## Y2AuGa3 (space group P3m1)
DFT-r2SCAN results
4d orbital population per Y atom (occupied states): 2.1
centre of gravity of the occupied Y 4d states with respect to the Fermi energy: -2.70 eV
5d orbital population per Au atom (occupied states): 9.5
centre of gravity of the occupied Au 5d states with respect to the Fermi energy: -5.32 eV
4s orbital population per Ga atom (occupied states): 1.1
centre of gravity of the occupied Ga 4s states with respect to the Fermi energy: -6.97 eV